Computed values

- W5N6 in P6_3/mcm, hexagonal, temperature: 300, grain: 20, mass of: N, mass: 56.0: Boltzmann equation in r2SCAN, with N's mass set to 56 average phonon linewidth-to-frequency ratio at 300 K from the r2SCAN Boltzmann transport equation with the mass of one element modified 0.28 %, share of κ_lat due to interband phonon tunnelling at 300 K (r2SCAN, Boltzmann equation, mass substitution on one element) 1.53 %, Γ_4ph/Γ_total of heat-carrying phonons at 300 K (r2SCAN, BTE, mass of one element changed) 2.3 %, phonon MFP at 50% κL accumulation at 300 K from the r2SCAN BTE with the atomic mass of one element modified 63.7 nm
- EuGd3S4 in Pmmm, orthorhombic, temperature: 300, mass of: S, mass: 128.0: Boltzmann equation in r2SCAN, with S's mass set to 128 average phonon linewidth-to-frequency ratio at 300 K from the r2SCAN Boltzmann transport equation with the mass of one element modified 0.44 %, share of κ_lat due to interband phonon tunnelling at 300 K (r2SCAN, Boltzmann equation, mass substitution on one element) 0.84 %, Γ_4ph/Γ_total of heat-carrying phonons at 300 K (r2SCAN, BTE, mass of one element changed) 14.9 %, phonon MFP at 50% κL accumulation at 300 K from the r2SCAN BTE with the atomic mass of one element modified 62.0 nm